- transition state of the gas-phase reaction Ru(C2H5)Cp(CO)2 + Si(OH)(OSiH3)3 → Ru(OSi(OSiH3)3)Cp(CO)2 + C2H6, singlet path, step 1 of 2; second reactant: a molecular model of a lone silanol; surface modeled: silica: ωB97X-D3(BJ) length of the Ru–C bond that is cleaved in the reaction 2.36 Å, Ru–C Mayer BO (bond cleaved in the reaction) 0.52, length of the H–O bond that is cleaved in the reaction 1.48 Å, H–O Mayer BO (bond cleaved in the reaction) 0.19, Ru-O internuclear distance for the bond formed in going from reactants to products 3.04 Å, Mayer bond order of the new Ru–O bond made by the reaction 0.03
- product complex of the gas-phase protolysis Ru(dmpd)2 + CH3OH → Ru(CH3O)(dmpd) + Hdmpd, singlet; Hdmpd: 2,4-dimethyl-1,3-pentadiene, dmpd: 2,4-dimethylpentadienyl: ωB97X-D3(BJ) length of the Ru–C bond that is cleaved in the reaction 2.18 Å, Ru–C Mayer BO (bond cleaved in the reaction) 2.17, length of the H–O bond that is cleaved in the reaction 2.04 Å, H–O Mayer BO (bond cleaved in the reaction) 0.03, Ru-O internuclear distance for the bond formed in going from reactants to products 2.07 Å, Mayer bond order of the new Ru–O bond made by the reaction 0.64